Simulation summary

| formula | symmetry | case | functional | remark | result |
|---|---|---|---|---|---|
| Mo | Im-3m | iodine interstitial, at 1 bar I2, assuming no compound formation | r²SCAN+rVV10 on rescaled r²SCAN geometries | not checked against measurements; the small cell strains the interstitial, raising its energy | base-10 logarithm of the solid solubility of iodine at 100 °C in atoms per matrix atom -152.3; base-10 logarithm of the solid solubility of iodine at 400 °C in atoms per matrix atom -86.3; base-10 logarithm of the solid solubility of iodine at 800 °C in atoms per matrix atom -55.7 |
| Zr(MeCp)(CH3) adsorbed on Al-terminated D023-ZrAl3(110) | - | - | RPBE//rev-vdW-DF2 | the same calculation in rev-vdW-DF2 missed its lab check | formation energy referenced to solid Zr and gas-phase CH4 and H2 6.00 eV |